{"compound": "β-trisilicon tetranitride", "system": "Y-on-Si substitution (YSi), charge -2, spin 1/2, about Cs symmetry, nucleus: Si with 4 N at 1.70 to 1.74 Å, 5.29 Å from the atom with the most spin, mean of 2 alike", "method": "HSE", "remark": "this charge is never the stable one; the isotropic part lacks core polarization", "²⁹Si A-tensor principal component of least magnitude [MHz]": -8.47, "²⁹Si hyperfine parameter A2 (principal values ordered by magnitude) [MHz]": -8.89, "largest-magnitude principal component of A(²⁹Si) [MHz]": -11.0}
{"compound": "elemental silicon", "system": "As–F defect pair (As_Si–Fᵢ), charge +1, spin 1/2, about Cs symmetry, nucleus: Si with 4 Si at 2.32 to 2.35 Å, 2.32 Å from the atom with the most spin, mean of 2 alike", "method": "HSE", "remark": "this charge is never the stable one; probably depends on the cell's size; the isotropic part lacks core polarization", "²⁹Si A-tensor principal component of least magnitude [MHz]": -33.4, "²⁹Si hyperfine parameter A2 (principal values ordered by magnitude) [MHz]": -34.4, "largest-magnitude principal component of A(²⁹Si) [MHz]": -41.3}
{"compound": "3C-SiC", "space_group": "F-43m", "system": "O on C's site next to a vacancy of Si, 3C polytype, charge -1, spin 1/2, about Cs symmetry, nucleus: Si with 4 C at 1.83 to 1.91 Å, 1.83 Å from the atom with the most spin, mean of 2 alike", "method": "HSE", "remark": "the isotropic part lacks core polarization", "²⁹Si A-tensor principal component of least magnitude [MHz]": 28.8, "²⁹Si hyperfine parameter A2 (principal values ordered by magnitude) [MHz]": 30.1, "largest-magnitude principal component of A(²⁹Si) [MHz]": 32.4}
{"compound": "zinc-blende Si₀.₅Ge₀.₅", "system": "Fe interstitial (Feᵢ), an ordered alloy, charge +1, spin 3/2, about C3v symmetry, nucleus: Si with 4 Ge at 2.40 Å, 4.62 Å from the atom with the most spin, mean of 3 alike", "method": "HSE", "remark": "the isotropic part lacks core polarization", "²⁹Si A-tensor principal component of least magnitude [MHz]": -1.87, "²⁹Si hyperfine parameter A2 (principal values ordered by magnitude) [MHz]": -1.97, "largest-magnitude principal component of A(²⁹Si) [MHz]": -2.84}
{"compound": "Si2N2O", "space_group": "Cmc21", "system": "C on N's site next to a vacancy of O, charge 0, spin 1/2, about C1 symmetry, nucleus: Si with 1 O at 1.63 Å, 2 N at 1.72 Å and 1 C at 1.82 Å, 1.82 Å from the atom with the most spin", "method": "HSE", "remark": "the isotropic part lacks core polarization", "²⁹Si A-tensor principal component of least magnitude [MHz]": 34.7, "²⁹Si hyperfine parameter A2 (principal values ordered by magnitude) [MHz]": 36.4, "largest-magnitude principal component of A(²⁹Si) [MHz]": 38.2}
{"compound": "quartz (silicon(IV) oxide)", "space_group": "P3₂21", "system": "As–vacancy defect pair (AsSi–VO), charge 0, spin 1/2, about C1 symmetry, nucleus: Si with 3 O at 1.62 to 1.63 Å, with the most spin", "method": "HSE", "remark": "the isotropic part lacks core polarization", "²⁹Si A-tensor principal component of least magnitude [MHz]": -955, "²⁹Si hyperfine parameter A2 (principal values ordered by magnitude) [MHz]": -956, "largest-magnitude principal component of A(²⁹Si) [MHz]": -1102}